Cu4SnP10 in R3m, p-type carriers by r²SCAN+SOC (remark: The undoped crystal's own electrons and holes change the coefficient by 10 μV/K or more up to 10¹⁸ per cm³ at 600 K and up to 10¹⁹ at 900 K, and the second set's often at heavier doping and lower temperature too. Those values, of which some even have their sign reversed, hang on the gap, and on giving electrons and holes the same relaxation time. r2SCAN usually makes a gap too narrow. HSE06 gives these bands a gap of 1.04 eV) → Seebeck coefficient at 300 K (doping 1e+18 per cm³) 466 μV/K, Seebeck coefficient at 300 K (doping 1e+19 per cm³) 292 μV/K, Seebeck coefficient at 300 K (doping 1e+20 per cm³) 204 μV/K, Seebeck coefficient at 300 K (doping 1e+21 per cm³) 89 μV/K
sodium stannate trihydrate (Na2Sn(OH)6) in R-3, conduction electrons by r²SCAN+SOC → Seebeck coefficient at 300 K (doping 1e+18 per cm³) -392 μV/K, Seebeck coefficient at 300 K (doping 1e+19 per cm³) -202 μV/K, Seebeck coefficient at 300 K (doping 1e+20 per cm³) -63 μV/K
ordered ZnSe0.5S0.5 in P-4m2, conduction electrons by r²SCAN+SOC → Seebeck coefficient at 300 K (doping 1e+18 per cm³) -264 μV/K, Seebeck coefficient at 300 K (doping 1e+19 per cm³) -101 μV/K, Seebeck coefficient at 300 K (doping 1e+20 per cm³) -27 μV/K
Sr2FeH6 in Fm-3m, p-type carriers by HSE06+SOC (remark: The holes are so heavy that they may hop rather than move in bands, which the calculation assumes) → Seebeck coefficient at 300 K (doping 1e+18 per cm³) 849 μV/K, Seebeck coefficient at 300 K (doping 1e+19 per cm³) 651 μV/K, Seebeck coefficient at 300 K (doping 1e+20 per cm³) 453 μV/K, Seebeck coefficient at 300 K (doping 1e+21 per cm³) 259 μV/K
SnNb3S6 in P6322, conduction electrons by r²SCAN+SOC (remark: The undoped crystal's own electrons and holes change the coefficient by 10 μV/K or more up to 10²¹ per cm³ at 300 K, up to 10²¹ at 600 K and up to 10²¹ at 900 K, and the second set's often at heavier doping and lower temperature too. Those values, of which some even have their sign reversed, hang on the overlap, and on giving electrons and holes the same relaxation time. r2SCAN can close a real gap. HSE06 gives these bands no gap) → Seebeck coefficient at 300 K (doping 1e+18 per cm³) 14 μV/K, Seebeck coefficient at 300 K (doping 1e+19 per cm³) 14 μV/K, Seebeck coefficient at 300 K (doping 1e+20 per cm³) 15 μV/K, Seebeck coefficient at 300 K (doping 1e+21 per cm³) 20 μV/K
MgHfF6 in Fm-3m, p-type carriers by r²SCAN+SOC → Seebeck coefficient at 300 K (doping 1e+18 per cm³) 826 μV/K, Seebeck coefficient at 300 K (doping 1e+19 per cm³) 628 μV/K, Seebeck coefficient at 300 K (doping 1e+20 per cm³) 429 μV/K, Seebeck coefficient at 300 K (doping 1e+21 per cm³) 232 μV/K
Ca3TeS2 in P-3m1, conduction electrons by r²SCAN+SOC → Seebeck coefficient at 300 K (doping 1e+18 per cm³) -499 μV/K, Seebeck coefficient at 300 K (doping 1e+19 per cm³) -303 μV/K, Seebeck coefficient at 300 K (doping 1e+20 per cm³) -127 μV/K, Seebeck coefficient at 300 K (doping 1e+21 per cm³) -32 μV/K
ordered Hg0.8Cd0.2Te0.2Se0.8 in I-4m2, p-type carriers by r²SCAN+SOC (remark: The undoped crystal's own electrons and holes change the coefficient by 10 μV/K or more up to 10¹⁹ per cm³ at 300 K, up to 10²⁰ at 600 K and up to 10²⁰ at 900 K, and the second set's often at heavier doping and lower temperature too. Those values, of which some even have their sign reversed, hang on the gap, and on giving electrons and holes the same relaxation time. r2SCAN can close a real gap) → Seebeck coefficient at 300 K (doping 1e+18 per cm³) -57 μV/K, Seebeck coefficient at 300 K (doping 1e+19 per cm³) 87 μV/K, Seebeck coefficient at 300 K (doping 1e+20 per cm³) 116 μV/K, Seebeck coefficient at 300 K (doping 1e+21 per cm³) 38 μV/K
BiCuMo2O8 in P1, p-type carriers by HSE06+SOC → Seebeck coefficient at 300 K (doping 1e+18 per cm³) 707 μV/K, Seebeck coefficient at 300 K (doping 1e+19 per cm³) 509 μV/K, Seebeck coefficient at 300 K (doping 1e+20 per cm³) 311 μV/K, Seebeck coefficient at 300 K (doping 1e+21 per cm³) 116 μV/K
tetragonal zirconia, p-type carriers by HSE06+SOC → Seebeck coefficient at 300 K (doping 1e+18 per cm³) 770 μV/K, Seebeck coefficient at 300 K (doping 1e+19 per cm³) 572 μV/K, Seebeck coefficient at 300 K (doping 1e+20 per cm³) 375 μV/K, Seebeck coefficient at 300 K (doping 1e+21 per cm³) 187 μV/K
LiBeBO3 in P-1, holes by HSE06+SOC (remark: The holes are so heavy that they may hop rather than move in bands, which the calculation assumes) → Seebeck coefficient at 300 K (doping 1e+18 per cm³) 787 μV/K, Seebeck coefficient at 300 K (doping 1e+19 per cm³) 588 μV/K, Seebeck coefficient at 300 K (doping 1e+20 per cm³) 390 μV/K, Seebeck coefficient at 300 K (doping 1e+21 per cm³) 197 μV/K
Cu2HgSnS4 in Pmn21, holes by HSE06+SOC → Seebeck coefficient at 300 K (doping 1e+18 per cm³) 494 μV/K, Seebeck coefficient at 300 K (doping 1e+19 per cm³) 304 μV/K, Seebeck coefficient at 300 K (doping 1e+20 per cm³) 158 μV/K, Seebeck coefficient at 300 K (doping 1e+21 per cm³) 62 μV/K